Simulation summary

| compound | system | method | remark | result |
|---|---|---|---|---|
| reaction Ru(Me-amd)2(CO)2* → Ru(Me-amd)(CO)2* + Me-amd* on Ru(0001) precovered with 7.5 O per nm² | 1.59 nm² cell, Me-amd: N,N'-dimethylacetamidinate | harmonic transition-state theory on rev-vdW-DF2 | this method missed its lab check on clean surfaces' barriers; the barrier may be far too high, as the path may not begin at the reactant's lowest pose; may be too fast, as any rise to the separated fragments isn't counted | log10(k_f/s⁻¹) at 200 °C -2.9; log10(k_f/s⁻¹) at 300 °C 0.3; log10(k_f/s⁻¹) at 400 °C 2.5; log10 of the reactive sticking coefficient at 300 °C, neglecting site blocking by the layer 0.0 |
| the reaction Rh(C2H4)(Cp)* → Rh(C2H4)* + (Cp)* on Rh(211) | - | harmonic transition-state theory on rev-vdW-DF2 | this method missed its lab check on barriers; an adsorbate's ring lies on the surface, and has nearly left its metal; no saddle, as the path falls straight to the products | log10(k_f/s⁻¹) at 200 °C 12.6; log10(k_f/s⁻¹) at 300 °C 12.7; log10(k_f/s⁻¹) at 400 °C 12.7 |
| the reaction H2* → 2 H* on Ir(111) precovered with 2.5 Me-amd per nm² | 1.61 nm² cell, Me-amd: N,N'-dimethylacetamidinate | harmonic transition-state theory on r2SCAN+rVV10//rev-vdW-DF2 | the same calculation in rev-vdW-DF2 missed its lab check on clean surfaces' barriers; the saddle is mainly another motion than the bond's breaking | log10(k_f/s⁻¹) at 200 °C 10.3; log10(k_f/s⁻¹) at 300 °C 10.6; log10(k_f/s⁻¹) at 400 °C 10.9; log10 k_b (s⁻¹ per site, unit coverages) at 300 °C 2.7; log10 of the reactive sticking coefficient at 300 °C, neglecting site blocking by the layer -2.0 |